Within PET-OMat-S (machine-learned potential), Ga2AlAs3 [P3m1] (under biaxial strain of +2.4% in the (0001) plane) is found to have a total energy per atom referenced to zero strain of 12.10 meV atom⁻¹ and a mean biaxial stress (tension positive) of 3.248 GPa.
Within rSCAN, LiAgTe [Cmme] is found to have an electron band mass of 0.72 m₀.
Within HSE, Hf2TaNbC4 [P2/m] is found to have a calculated band gap Eg of 0.00 eV.
CaHgCl2 [R-3m] was studied in GGA-PBEsol, where its electron band mass equals 0.43 m₀.
WPd2 [Immm] (+2% biaxial strain in the (001) plane) was studied in r²SCAN, where its min. optical phonon freq. at Γ (imag. as negative) equals 103.3 cm-1.
Within rVV10, TlIn3H4Se4 [P1] is found to have an electron band mass of 0.23 m₀.
Within HISS+SOC, ZrTiPd [I4mm] is found to have a mean density of states in a window of roughly ±0.2 eV centred on EF of 0.619 states/eV per atom and an avg. Fermi velocity vF of 4.537 10⁵ m/s.
SnGe3C4 [Amm2] was studied in HSE06+BSE, where its BSE refractive index at 589 nm equals 2.912.